DFT results

Task: estimate the transition-state theory on r²SCAN+rVV10 result for one H2 molecule in Si36F8O68 model of FSG (SiOF) containing 7 atom % F (remark: not checked against measurements; the glass is a bond-switching model; uncertain by an order of magnitude or more; a real film may be far more permeable).
Answer: log10 of the permeability coefficient in mol/(m·s·Pa) at infinite dilution and 25 °C, median over 5 simulation cells -17.3, log10 of the permeability coefficient in mol/(m·s·Pa) at infinite dilution and 200 °C, median over 5 simulation cells -15.6, log10 of the permeability coefficient in mol/(m·s·Pa) at infinite dilution and 400 °C, median over 5 simulation cells -14.6 and log10 of the permeability coefficient in mol/(m·s·Pa) at infinite dilution and 900 °C, median over 5 simulation cells -13.6

Q: What does transition-state theory on rev-vdW-DF2 on r²SCAN+rVV10 geometries give for one HCl molecule in hydrogenated amorphous silicon carbide (SiC:H) with 42% H (modelled as Si40C44H60) (remark: not checked against measurements; the glass is a bond-switching model; for the intact gas, which may also react with the glass; uncertain by an order of magnitude or more; a real film may be far more permeable; in some cells a lower path may be missing, or the gas reacts beyond the saddle)?
A: The log10 of the permeability coefficient in mol/(m·s·Pa) at infinite dilution and 25 °C, median over 5 simulation cells is -52.7, the log10 of the permeability coefficient in mol/(m·s·Pa) at infinite dilution and 200 °C, median over 5 simulation cells is -39.0 and the log10 of the permeability coefficient in mol/(m·s·Pa) at infinite dilution and 400 °C, median over 5 simulation cells is -32.1.

Task: estimate the transition-state theory on PBE0-D3(BJ) on r²SCAN+rVV10 geometries result for one H2O molecule in SiO2 in a low-density amorphous state (remark: not checked against measurements; the glass is a bond-switching model; uncertain by an order of magnitude or more; a real film may be far more permeable; in some cells what the saddle joins is unconfirmed, or a lower path may be missing, or the top is approximate, as no saddle converged, or one of the path's saddles is unconfirmed, so the barrier may be too low).
Answer: log10 of the permeability coefficient in mol/(m·s·Pa) at infinite dilution and 200 °C, median over 5 simulation cells -12.1, log10 of the permeability coefficient in mol/(m·s·Pa) at infinite dilution and 400 °C, median over 5 simulation cells -12.6 and log10 of the permeability coefficient in mol/(m·s·Pa) at infinite dilution and 900 °C, median over 5 simulation cells -13.0

Q: What does transition-state theory on PBE0-D3(BJ) on r²SCAN+rVV10 geometries give for one HF molecule in Si40O40N18C10H14 model of amorphous SiOCN with 11 at.% hydrogen (remark: not checked against measurements; the glass is a bond-switching model; may hold only below about 10^0 Pa; for the intact gas, which may also react with the glass; uncertain by an order of magnitude or more; a real film may be far more permeable; in some cells one of the path's saddles is unconfirmed, so the barrier may be too low, or the gas only turns or shifts at the saddle)?
A: The log10 of the permeability coefficient in mol/(m·s·Pa) at infinite dilution and 25 °C, median over 5 simulation cells is -12.4.